Simulation summary

We ran GW (G0W0 from r²SCAN) on RbKAu4P2 in I-4 and found that its theoretical band gap E_g is 0.95 eV.